Calculated properties

Within rev-vdW-DF2, the band of the Hf-Cl stretch of Cl bonded to Hf (the lower in wavenumber of 2 such; one mode per cell) at the reacting site after the step Si-O-H* + HfCl4 → Si-O-HfCl3* + HCl (earlier: SiCl4 binds at O-H and loses Cl as HCl, then H2O replaces the grafted group's Cl with OH, releasing HCl (three times)) on α-cristobalite SiO2(101) with 4.9 single silanols per nm² (1.6 nm² cell) (remark: not checked against measurements; the product may have lower forms; less sure, as it couples to atoms that were held) is found to have a per-cell infrared absorption intensity for light polarized normal to the surface of 0.1 km/mol.